{"formula": "tetragonal GaNi2Zn", "sg": "P4/mmm, tetragonal", "xc": "r²SCAN", "mean Bader basin volume (Ni) [Å³]": 12.0, "mean Bader basin volume (Zn) [Å³]": 11.0, "mean Bader basin volume (Ga) [Å³]": 12.0}
{"formula": "cubic BPd3Yb", "sg": "Pm-3m, cubic", "xc": "r²SCAN", "mean Bader basin volume (Yb) [Å³]": 14.8, "mean Bader basin volume (Pd) [Å³]": 18.7, "mean Bader basin volume (B) [Å³]": 7.2}
{"formula": "BeB2C2", "sg": "Pmmn", "xc": "r²SCAN", "mean Bader basin volume (Be) [Å³]": 1.8, "mean Bader basin volume (B) [Å³]": 2.8, "mean Bader basin volume (C) [Å³]": 15.8}
{"formula": "LiMnNp2O8", "sg": "Cmmm", "xc": "r²SCAN+U", "mean Bader basin volume (Li) [Å³]": 3.2, "mean Bader basin volume (Mn) [Å³]": 8.1, "mean Bader basin volume (Np) [Å³]": 14.2, "mean Bader basin volume (O) [Å³]": 13.2}
{"formula": "monoclinic Ba3GaPt3", "sg": "C2/m, monoclinic", "xc": "r²SCAN", "mean Bader basin volume (Ba) [Å³]": 28.1, "mean Bader basin volume (Pt) [Å³]": 32.5, "mean Bader basin volume (Ga) [Å³]": 17.1}
{"formula": "CaMnO3", "sg": "P6322", "xc": "r²SCAN+U", "mean Bader basin volume (Ca) [Å³]": 12.2, "mean Bader basin volume (Mn) [Å³]": 6.7, "mean Bader basin volume (O) [Å³]": 14.8}
{"formula": "orthorhombic Pr(HPO3)(H2PO2)·2H2O", "sg": "P212121, orthorhombic", "xc": "r²SCAN+rVV10", "mean Bader basin volume (Pr) [Å³]": 16.6, "mean Bader basin volume (H) [Å³]": 5.6, "mean Bader basin volume (P) [Å³]": 4.3, "mean Bader basin volume (O) [Å³]": 17.5}
{"formula": "triclinic copper(II) hexafluorozirconate", "sg": "P-1, triclinic", "xc": "r²SCAN", "mean Bader basin volume (Cu) [Å³]": 8.8, "mean Bader basin volume (Zr) [Å³]": 9.9, "mean Bader basin volume (F) [Å³]": 15.6}
{"formula": "cubic Al2CNb3", "sg": "P4132, cubic", "xc": "r²SCAN", "mean Bader basin volume (Nb) [Å³]": 15.5, "mean Bader basin volume (Al) [Å³]": 15.7, "mean Bader basin volume (C) [Å³]": 11.4}
{"formula": "orthorhombic CuKSeTe2Zr", "sg": "Cmcm, orthorhombic", "xc": "r²SCAN+rVV10", "mean Bader basin volume (K) [Å³]": 20.7, "mean Bader basin volume (Cu) [Å³]": 14.6, "mean Bader basin volume (Zr) [Å³]": 14.5, "mean Bader basin volume (Te) [Å³]": 40.3, "mean Bader basin volume (Se) [Å³]": 29.8}
{"formula": "tetragonal Br7Cu2Fr3", "sg": "I4/mmm, tetragonal", "xc": "r²SCAN+rVV10", "mean Bader basin volume (Fr) [Å³]": 40.1, "mean Bader basin volume (Cu) [Å³]": 12.1, "mean Bader basin volume (Br) [Å³]": 33.4}
{"formula": "Ba4SbAs2", "sg": "I-42d", "xc": "r²SCAN+rVV10", "mean Bader basin volume (Ba) [Å³]": 29.5, "mean Bader basin volume (Sb) [Å³]": 51.0, "mean Bader basin volume (As) [Å³]": 44.3}
{"formula": "monoclinic Na3NpS6Sc2", "sg": "C2/m, monoclinic", "xc": "r²SCAN", "mean Bader basin volume (Na) [Å³]": 9.2, "mean Bader basin volume (Sc) [Å³]": 10.3, "mean Bader basin volume (Np) [Å³]": 20.2, "mean Bader basin volume (S) [Å³]": 31.5}
{"formula": "BaCo2Ga3", "sg": "Cmcm", "xc": "r²SCAN", "mean Bader basin volume (Ba) [Å³]": 25.0, "mean Bader basin volume (Co) [Å³]": 14.8, "mean Bader basin volume (Ga) [Å³]": 17.7}
{"formula": "monoclinic manganese(II) phosphate fluoride", "sg": "C2/c, monoclinic", "xc": "r²SCAN+U", "mean Bader basin volume (Mn) [Å³]": 10.6, "mean Bader basin volume (P) [Å³]": 2.7, "mean Bader basin volume (O) [Å³]": 14.6, "mean Bader basin volume (F) [Å³]": 13.7}
{"formula": "rhombohedral LiNp3Rb3Se8", "sg": "R-3m, rhombohedral", "xc": "r²SCAN+rVV10", "mean Bader basin volume (Rb) [Å³]": 29.3, "mean Bader basin volume (Li) [Å³]": 4.3, "mean Bader basin volume (Np) [Å³]": 20.4, "mean Bader basin volume (Se) [Å³]": 39.0}